formula  case  method  remark  reorganization energy in charge state +1, from the optimized geometry of charge state 0 [eV]  Huang–Rhys factor on the q = +1 potential energy surface, starting from the q = 0 structure  ħΩ (charge +1, +1/0 configuration coordinate) [meV]  reorganization energy in charge state 0, from the optimized geometry of charge state +1 [eV]  Huang–Rhys factor on the q = 0 potential energy surface, starting from the q = +1 structure  ħΩ (charge 0, +1/0 configuration coordinate) [meV]
c-Si  Na$_{\mathrm{i}}$–Pt$_{\mathrm{Si}}$, net spin 0 μB at charge +1 and 1 μB at charge 0  hybrid DFT (HSE06)  the spin is unsure; such values missed their lab check  0.16  8.2  20  0.14  11  12
low quartz (SiO$_2$)  point defect Ir$_{\mathrm{i}}$, net spin 2 μB at charge +1 and 1 μB at charge 0, in a metastable form at charge +1  HISS  such values missed their lab check  2.08  86  21  1.93  74  22